Calculated properties

PBEsol on r2SCAN geometries run on elemental ruthenium [P63/mmc], Ge substituting for Ru at the (10-11) coherent twin boundary (remark: not checked against measurements) finished: E_seg at the tighter in-plane site of the fault, negative for binding = -0.658 eV
HSE06-D3(BJ)//r2SCAN+rVV10 run on HfF4(100) facet, reaction Hf* + F* + CH3COOH(g) → Hf(CH3COO)* + HF(g) at a top Hf atom (originally bonded to 6 F), 1.52 nm² supercell (remark: not checked against measurements) finished: reaction energy of ligand uptake = -0.79 eV
HSE06 on r2SCAN geometries run on indium monoarsenide [F-43m], coherent twin boundary with (111) as the twin plane, rotational twin, 2% biaxial compressive strain in-plane, periodic images 36 Å apart (remark: not checked against measurements) finished: calculated bandgap of the fault-free crystal = 0.423 eV
r2SCAN-D4//ωB97X-D3(BJ) run on the gas-phase dissociative ionization e⁻ + V(NEtMe)2 → V(NEtMe) + NEtMe⁺ (rearranged) + 2 e⁻ (remark: not checked against measurements) finished: thermodynamic energy threshold E_thr at 0 K = 8.38 eV